We ran rigid-ion Morse (force field) on BST 50/50 (Fm-3m) ((111) biaxial strain, ε = -0.75%) and found that its strain energy per atom is 1.689 meV atom⁻¹ and its average in-plane stress (tensile positive) is -2.934 GPa.

We ran PET-MAD-S 1.6+D3(BJ) (machine-learned potential) on ordered Cd0.5Hg0.5Br2 (P-4m2) ((001) biaxial strain, ε = +0.75%) and found that its strain energy per atom is 0.279 meV atom⁻¹ and its average in-plane stress (tensile positive) is 0.177 GPa.

When ordered Sn0.25Si0.25Ge0.5 (Cm) ((001) biaxial strain, ε = -1%) is calculated with WC, the strain energy per atom is 1.855 meV atom⁻¹ and the average in-plane stress (tensile positive) is -1.228 GPa.

We ran rigid-ion Morse (force field) on cobaltous oxide (R3m) ((0001) biaxial strain, ε = -2%) (remark: doubtful) and found that its strain energy per atom is 6.734 meV atom⁻¹ and its average in-plane stress (tensile positive) is -4.593 GPa.

When Co2HfSi2 (I4/mmm) (+1.6% (001) biaxial strain, out-of-plane dimension fixed) is calculated with MACE-MPA-0 (machine-learned potential), the strain energy per atom is 8.565 meV atom⁻¹ and the average in-plane stress (tensile positive) is 6.136 GPa.

When a sheet of BiNbS2Se2 (+1.5% biaxial strain in its plane) is calculated with GGA-PBE, the strain energy per atom is 3.767 meV atom⁻¹ and the average in-plane stress (tensile positive) is 0.887 N/m.

When copper zinc tin sulphide (I-42m) (uniaxial strain ∥ [001]: +1.5%, transverse dimensions constant) is calculated with MACE-MPA-0 (machine-learned potential), the strain energy per atom is 1.158 meV atom⁻¹ and the uniaxial stress (tension positive) is 1.205 GPa.

We ran LDA on GaAlNP (P3m1) ((10-10) biaxial strain, ε = -1%) and found that its strain energy per atom is 2.080 meV atom⁻¹ and its average in-plane stress (tensile positive) is -2.062 GPa.

When Sn2GeSiO8 (Cmm2) ((010) biaxial strain, ε = -3.6%) is calculated with rigid-ion Morse (force field), the strain energy per atom is 51.59 meV atom⁻¹ and the average in-plane stress (tensile positive) is -23.73 GPa.

We ran GFN1-xTB (tight binding) on ordered Sn0.5Ge0.5 (R-3m) (+3% (0001) biaxial strain, out-of-plane dimension fixed) and found that its strain energy per atom is 22.99 meV atom⁻¹ and its average in-plane stress (tensile positive) is 4.042 GPa.

We ran PET-OMat-S (machine-learned potential) on Ge3Sc2Se3Te3 (C2/m) (ε_[001] = +1.6%, uniaxial) and found that its strain energy per atom is 1.279 meV atom⁻¹ and its uniaxial stress (tension positive) is 0.983 GPa.

When WMo3S8 (Imm2) (-2.25% biaxial strain in the (010) plane) is calculated with GFN1-xTB (tight binding) (remark: doubtful: it relaxed to a cell whose proportions differ from the given one's by over 8%), the strain energy per atom is 11.58 meV atom⁻¹ and the average in-plane stress (tensile positive) is -4.878 GPa.

We ran optB88-vdW on ZrTiS2Se2 (P3m1) (-1.5% biaxial strain in the (0001) plane) and found that its strain energy per atom is 4.883 meV atom⁻¹ and its average in-plane stress (tensile positive) is -2.215 GPa.

We ran GGA-PBE on KNbO2S (P4mm) ((001) biaxial strain, ε = +4.5%) and found that its strain energy per atom is 40.98 meV atom⁻¹ and its average in-plane stress (tensile positive) is 7.641 GPa.

We ran CHGNet 0.3.0 (machine-learned potential) on Zr3TaAl2C2 (P3m1) (ε_[0001] = -0.75%, uniaxial) and found that its strain energy per atom is 0.289 meV atom⁻¹ and its uniaxial stress (tension positive) is -0.787 GPa.

We ran SevenNet-l3i5 (machine-learned potential) on SnSi5C6 (Cm) (ε_[001] = +1.5%, uniaxial) and found that its strain energy per atom is 3.127 meV atom⁻¹ and its uniaxial stress (tension positive) is 5.875 GPa.

We ran LDA on TaSnSe4 (P2/m) (ε_[001] = +1.5%, uniaxial) (remark: doubtful: it includes the strain energy of another functional's geometry) and found that its strain energy per atom is 2.517 meV atom⁻¹.

We ran GGA-PBEsol on NaCdSb (Pnma) ((100) biaxial strain, ε = +1.2%) and found that its strain energy per atom is 1.825 meV atom⁻¹ and its average in-plane stress (tensile positive) is 0.929 GPa.

When cadmium tetraphosphide (P21/c) (ε_[001] = +1.5%, uniaxial) is calculated with GGA-PBE (remark: doubtful: it includes the strain energy of another functional's geometry), the strain energy per atom is -1.157 meV atom⁻¹.

We ran MACE-MPA-0+D3(BJ) (machine-learned potential) on CdHgBe3Se5 (Imm2) (ε_[100] = -1.2%, uniaxial) and found that its strain energy per atom is 0.773 meV atom⁻¹ and its uniaxial stress (tension positive) is -0.997 GPa.

We ran PET-MAD-S 1.6+D3(BJ) (machine-learned potential) on W2Mo2S5Se3 (Cm) (+4.5% shear strain between [001] and [010]) and found that its strain energy per atom is 10.25 meV atom⁻¹ and its shear component of the stress tensor is 3.823 GPa.

We ran GGA-PBE on NbVO5 (Pmn21) (-3% uniaxial strain along [010], other dimensions held) and found that its strain energy per atom is 5.103 meV atom⁻¹ and its uniaxial stress (tension positive) is -4.028 GPa.

We ran PET-MAD-S 1.6+D3(BJ) (machine-learned potential) on M'-YTaO4 (P2/c) (-0.8% biaxial strain in the (001) plane) and found that its strain energy per atom is 1.409 meV atom⁻¹ and its average in-plane stress (tensile positive) is -2.366 GPa.

We ran GGA-PBEsol on PdAuAg2 (Pmm2) (-3% (001) biaxial strain, out-of-plane dimension fixed) and found that its strain energy per atom is 34.91 meV atom⁻¹ and its average in-plane stress (tensile positive) is -12.52 GPa.